Simulation summary

[LDA against the same mixture relaxed again] triclinic Li3WO5H (space group P-1, No. 2), compare: mixture: ΔE_LDA vs. competing-phase mixture = 14 meV per atom
[LDA against the same mixture] Nb2MoSi2 (space group P4/mbm), compare: mixture: ΔE_LDA vs. competing-phase mixture = 40 meV per atom
[LDA against the same mixture relaxed again] ThCu5Sb3 (space group Cmcm), compare: mixture: ΔE_LDA vs. competing-phase mixture = 151 meV per atom
[LDA against the same mixture relaxed again] Ce2Fe6Be11 (space group R-3m), compare: mixture: ΔE_LDA vs. competing-phase mixture = 139 meV per atom
[LDA against the same mixture relaxed again] monoclinic tantalum nickel hydride (Ta2NiH3) (space group Cc, No. 9), compare: mixture: ΔE_LDA vs. competing-phase mixture = 4 meV per atom